tetragonal TaW$_{4}$Mo$_{4}$ (I4/mmm), (100)-oriented surface, film thickness 14.2 Å
functional: DFT-PBEsol
density of states within about 0.2 eV of the Fermi level: 0.911 states/eV per atom

tetragonal Pt$_{2}$CuGa (I4/mmm), neutral vacancy on the Pt sublattice (VPt), calculated in a cell of 32 atoms
functional: DFT (r2SCAN)
density of states within about 0.4 eV of the Fermi level: 0.263 states/eV per atom

TiNb4Mo5 (P4/mmm)
functional: BEEF-vdW
remark: doubtful: it includes the strain energy of another functional's geometry
formation energy: -0.11 eV per atom

Au3Cu3Ga (P63/m), (0001) surface, 6.7 Å film
functional: vdW-DF3-opt1
work function: 5.24 eV

tetragonal LaYAg$_{2}$ (P4/mmm)
functional: DFT (r2SCAN)
calculated band gap: 0.00 eV

CoPS (P21/c), (100) surface, 10.7 Å film
functional: hybrid DFT (HSE06)
calculated band gap: 1.27 eV
observed: bulk CoPS (pyrite-type derivative, tetragonal): band gap 0.4 eV (298 K)

orthorhombic BaSrNi$_{2}$Zn$_{2}$Ge$_{4}$ (C222)
functional: DFT-PBEsol
density: 6.729 g/cm³
mean distance to the nearest neighbour: 2.628 Å
lattice constant a: 5.981 Å
lattice constant b: 10.49 Å
lattice constant c: 6.004 Å
mean distance from Sr to its 16 nearest neighbours: 3.321 Å

tetragonal RhCoP (P4/nmm), (100)-oriented surface, film thickness 3.5 Å
functional: DFT-PBEsol
calculated band gap: 0.00 eV

tetragonal CeRh$_{2}$Si$_{2}$ (I4/mmm), Ag substituting for Rh (AgRh), on 1 of 10 sublattice sites
functional: DFT (r2SCAN)
density of states within about 0.4 eV of the Fermi level: 0.999 states/eV per atom
spin polarisation near the Fermi level: 28.39 %
net spin moment of the cell: 2.71 μB
largest spin moment on one atom: 0.670 μB

tetragonal HfPd$_{4}$Zn$_{5}$ (P4/mmm), (101)-oriented surface, film thickness 12.1 Å
functional: N12
work function: 3.96 eV

Sc$_{2}$Co$_{2}$Zn, (100)-oriented film, ca. 10 Å thick, in the ordered crystal's own setting
functional: DFT-PBEsol
density of states within about 0.2 eV of the Fermi level: 0.742 states/eV per atom

triclinic Hf$_{2}$TaS$_{5}$Te (P1), N substituting for S (NS) (site 2 of 5), on 1 of 20 sublattice sites
functional: r2SCAN+D3(BJ)
remark: doubtful: the cells may differ in a second way, such as a distortion that only some of them made, so their differences needn't come from the stated change
density of states within about 0.4 eV of the Fermi level: 0.195 states/eV per atom